Crystal & Case & Method & Remark & ¹³⁹La Fermi contact hyperfine coupling [MHz] & Anisotropic ¹³⁹La hyperfine coupling constant b (A∥ = a + 2b) [MHz] \\
\hline
hexagonal La₂O₃ & defect pair of a N dopant on an O site and a Sr dopant on a La site, charge +3, spin 1/2, on the O site with 4 La at a mean 2.39 Å, about C1 symmetry, nucleus: La with 7 O at 2.34 to 2.78 Å, 3.78 Å from the atom with the most spin, mean of 2 alike & DD-PBE0 on HSE06 geometries & the isotropic part lacks core polarization & 13.0 & 2.67 \\